Calculations on the reaction O-AlEt(OH)* + H2O → O-Al(OH)2* + C2H6 (co-reactant's ligand exchange; following O-H* + AlEt3 → O-AlEt2* + C2H6 and then O-AlEt2* + H2O → O-AlEt(OH)* + C2H6; the grafted Al is bonded to one O and one OH of the surface) on α-cristobalite SiO₂(101) with a single-silanol density of 4.9 nm⁻² (1.63 nm² cell) with HSE06-D3(BJ)//r2SCAN+rVV10 (remark: not checked against measurements; includes a rearrangement of the surface) yield an adsorption energy before reaction (negative if bound) of -1.08 eV.